Task: estimate the HSE06 on r2SCAN geometries result for an H atom (of a hydroxyl; nearest O at 1.021 and 1.58 Å; its O has Ga at 1.88 Å (which has 4 O), Zn at 2.28 Å (5 O), In at 2.31 Å (3 O)) at interstitial H (charge -1; as a hydroxyl; nearest metals Ga at 2.3 Å, Ga at 2.5 Å, Zn at 2.8 Å, In at 2.9 Å and In at 3.0 Å) in a-InGaZnO4 (remark: such values missed their lab check, which had only other elements; a learned potential made the glass; it may ionize in a larger cell; metals trap two of the electrons, and in HSE06 such forms are almost never as stable as charge +1; includes a lasting rearrangement of the glass).
Answer: C_Q(²H) 0.149 MHz and EFG asymmetry parameter η 0.03